Computed values

GaBAsSb [R3m]; GGA-PBE (remark: doubtful); effective mass of electrons: 0.32 mₑ
GeC7 [P-43m, #215], (001) in-plane biaxial strain of -1%; GGA-PBEsol; effective mass of electrons: 0.43 mₑ
cinnabar (HgS) [P3221], -1% biaxial strain in the (0001) plane; DFT-LDA; effective mass of electrons: 0.70 mₑ; vs lab value: unstrained HgS (β, F-43m): electron mass 0.028 m_e
Y2Ga2AlInN6 [P1, #1], (001) in-plane biaxial strain of +0.8%; r²SCAN; effective mass of electrons: 0.36 mₑ
MgSn2TeO6 [Fm-3m]; GGA-PBEsol; effective mass of electrons: 0.49 mₑ
B2 CsBr; GGA-PBE; effective mass of electrons: 0.32 mₑ
TaNbSb2O10 [Pm], +2.4% biaxial strain in the (001) plane, other dimensions held; GGA-PBEsol (remark: doubtful: the gap is so narrow that the bands may be inverted); effective mass of electrons: 0.36 mₑ
Y2ScAlO6 [P4/mmm, #123]; PW91; effective mass of electrons: 0.50 mₑ
Ga3Al5As8 [P3m1, #156], (11-20) biaxial strain, ε∥ = +2.4%, ε⊥ = 0; r²SCAN; effective mass of electrons: 0.10 mₑ
Bi2Se3 [Pnma, #62], (100) in-plane biaxial strain of -1%; PBE+D3(BJ) (remark: doubtful); effective mass of electrons: 0.17 mₑ; vs lab value: unstrained Bi2Se3 (R-3m): electron mass 0.16 m_e (density-of-states, from transport, extrapolated to band edge)
Y2ScInN4 [Cm, #8]; GGA-PBE; effective mass of electrons: 0.37 mₑ
NaBaHfBiO6 [F-43m]; r²SCAN; effective mass of electrons: 0.36 mₑ
pre-perovskite PbTiO3 [I4/m], +1% biaxial strain in the (001) plane; GGA-PBEsol; effective mass of electrons: 1.03 mₑ
Cu2InScO4 [P312, #149]; GGA-PBE; effective mass of electrons: 0.61 mₑ
LaAlO3 [Imma, #74], (001) biaxial strain, ε∥ = +3.6%, ε⊥ = 0; GGA-PBEsol; effective mass of electrons: 0.70 mₑ
Sn2OF2 [C2/m, #12]; rev-vdW-DF2; effective mass of electrons: 0.94 mₑ